formula & symmetry & case & functional & remark & result \\
\hline
ZrSi2 & Cmcm & randomly placed Zr vacancies, 5.9 per 100 lattice sites, or 18% of the Zr sites & PBEsol & - & minimum Zr–Zr nearest-neighbor distance 3.35 Å; smallest separation between any zirconium atom and its nearest silicon neighbour 2.59 Å; minimum Si–Si nearest-neighbor distance 2.29 Å \\
the gas-phase ion-pair formation e⁻ + CoF(OH) → CoF⁺ + OH⁻ + e⁻ & - & - & CCSD(T)//ωB97X-D3(BJ) & not checked against measurements & thermodynamic threshold (T = 0 K) 11.22 eV \\